Calculated properties

α-quartz SiO2, nitrogen interstitial, μ_tot(q = 0) = 1 μB, μ_tot(q = -1) = 0 μB by DD-r2SCAN → mass-weighted displacement ΔQ between the charge states (0/-1) 6.96 amu^½ Å, largest displacement of an atom between the charge states (0/-1) 0.48 Å